Simulation summary

According to rVV10, GeSnS3Te in P3m1 (-1% biaxial strain in the (0001) plane) (remark: without LO-TO splitting) has a top zone-centre optical mode of 322 cm⁻¹.
According to r²SCAN, monoclinic CoTe₅ in P2/m (at p = 1 GPa) (remark: without LO-TO splitting) has a top zone-centre optical mode of 213 cm⁻¹.
According to r²SCAN, orthorhombic Zn₂CdS₂Te in Imm2 (remark: without LO-TO splitting) has a top zone-centre optical mode of 294 cm⁻¹.
According to r²SCAN, orthorhombic La₄O₄TeS in Cmmm (ε_biax = +1.6% in the (100) plane) (remark: without LO-TO splitting) has a top zone-centre optical mode of 530 cm⁻¹.
According to PET-OMAD-S (machine-learned potential), L10 IrTi (remark: without LO-TO splitting) has a top zone-centre optical mode of 216 cm⁻¹.
According to PET-OMAD-S (machine-learned potential), LaPtSn3 in I4mm (remark: without LO-TO splitting) has a top zone-centre optical mode of 199 cm⁻¹.
At the SevenNet-0 (machine-learned potential) level, tetragonal GaMoZrHf in P4mm (remark: without LO-TO splitting) shows a top zone-centre optical mode of 171 cm⁻¹.
According to HSE, CaAg3Ga2 in Cmmm (remark: without LO-TO splitting) has a top zone-centre optical mode of 215 cm⁻¹.